Simulation summary

PBEsol run on hexagonal Ge3Si3N8 (P-6), Sb atom occupying a Ge lattice site, on 1 of 6 sublattice sites (remark: doubtful) finished: net spin moment of the cell = 0.329 μB, largest spin moment on one atom = 0.055 μB
r²SCAN run on Mg2SSe (R3m), neutral H interstitial, 32-atom cell finished: net spin moment of the cell = 1 μB
mBJ run on SiC (I-4m2), P substituting for C, under +1% of biaxial strain in the (001) plane, 1 in 16 (remark: doubtful) finished: net spin moment of the cell = 0.336 μB, largest spin moment on one atom = 0.003 μB
PBEsol run on triclinic MgSiO3 (P-1), Cu atom occupying a Mg lattice site, on 1 of 6 sublattice sites finished: net spin moment of the cell = 1 μB, largest spin moment on one atom = 0.639 μB
vdW-DF2 run on cubic perovskite SrCrO3 (Pm-3m), neutral vacancy on the Sr sublattice, calculated in a cell of 40 atoms finished: net spin moment of the cell = 0.230 μB, largest spin moment on one atom = 1.407 μB
PBEsol run on orthorhombic MgZn2O3 (Imm2), Mn atom occupying a Zn lattice site, x_Mn = 10% finished: net spin moment of the cell = 5.001 μB, largest spin moment on one atom = 4.275 μB
PBEsol run on orthorhombic Y2PF3 (Cmmm), C atom occupying a P lattice site, on 1 of 4 sublattice sites finished: net spin moment of the cell = 1 μB, largest spin moment on one atom = 0.218 μB
PBE run on rhombohedral BiFeO3, Pb atom occupying a Bi lattice site, on 1 of 6 sublattice sites finished: net spin moment of the cell = 1 μB, largest spin moment on one atom = 3.479 μB
r²SCAN run on cristobalite-like BPO4, Sn atom occupying a P lattice site, on 1 of 5 sublattice sites finished: net spin moment of the cell = 1 μB, largest spin moment on one atom = 0.147 μB
PBE+D3(BJ) run on zinc-blende GaP, neutral Ga on the P site, calculated in a cell of 32 atoms (remark: doubtful: the moment doesn't fit the electron count, so bands are partly filled on this k-mesh) finished: net spin moment of the cell = 0.888 μB, largest spin moment on one atom = 0.144 μB
PBEsol run on Ge3N4 (I-43d), neutral N vacancy, 28-atom cell (remark: doubtful) finished: net spin moment of the cell = 0.097 μB, largest spin moment on one atom = 0.004 μB
PBEsol run on zinc-blende BP (F-43m), Si atom occupying a P lattice site, on 1 of 27 sublattice sites (remark: doubtful: the moment doesn't fit the electron count, so bands are partly filled on this k-mesh) finished: net spin moment of the cell = 0.748 μB, largest spin moment on one atom = 0.032 μB
r²SCAN run on anatase-type SnO2, N atom occupying an O lattice site, on 1 of 20 sublattice sites finished: net spin moment of the cell = 1 μB, largest spin moment on one atom = 0.731 μB
LDA run on willemite-II Si3N4 (I-43d), neutral Si vacancy, 28-atom cell finished: net spin moment of the cell = 4 μB, largest spin moment on one atom = 0.409 μB
optB86b-vdW+U run on Zr2GeSiO8 (I-4), V substituting for Zr (site 2 of 2), 1 in 4 finished: net spin moment of the cell = 1 μB, largest spin moment on one atom = 1.026 μB
PBEsol run on SrSnS3 (Pnma), In substituting for Sn, 1 in 8 (remark: doubtful) finished: net spin moment of the cell = 0.152 μB, largest spin moment on one atom = 0.034 μB
WC run on Na3As-type Na3Sb, Cd atom occupying a Na lattice site (9-fold site), on 1 of 18 sublattice sites (remark: doubtful) finished: net spin moment of the cell = 0.000 μB, largest spin moment on one atom = 0.000 μB
vdW-DF-C09 run on Hf2ZrS6 (P-3m1), As substituting for S (site 1 of 3), 1 in 24 (remark: doubtful: the moment doesn't fit the electron count, so bands are partly filled on this k-mesh) finished: net spin moment of the cell = 0.706 μB, largest spin moment on one atom = 0.278 μB
rev-vdW-DF2 run on Mo2SSeTe2 (P3m1), Fe substituting for Mo (next to 6 Te), 1 in 8 finished: net spin moment of the cell = 2.003 μB, largest spin moment on one atom = 1.797 μB
PBE run on orthorhombic LaInO3 (Pnma), P atom occupying an O lattice site (4-fold site), x_P = 4.17% finished: net spin moment of the cell = 0.998 μB, largest spin moment on one atom = 0.310 μB
PBEsol run on CaCu5-type LaNi5 (P6/mmm), K atom occupying a La lattice site, x_K = 25% (remark: doubtful) finished: net spin moment of the cell = 6.157 μB
revTPSS run on rhombohedral CsCaH3 (R-3m), neutral vacancy on the Cs sublattice, biaxial ε∥ = -1%, (111) plane in the ordered lattice's basis, cell size 45 atoms (remark: doubtful) finished: net spin moment of the cell = 0.999 μB
PBEsol run on LiSi2N3 (Cmc21), neutral Si vacancy, 36-atom cell finished: net spin moment of the cell = 4 μB, largest spin moment on one atom = 0.899 μB
LDA run on monoclinic NaReO4 (C2/c), neutral vacancy on the Na sublattice, calculated in a cell of 24 atoms finished: net spin moment of the cell = 0.928 μB, largest spin moment on one atom = 0.051 μB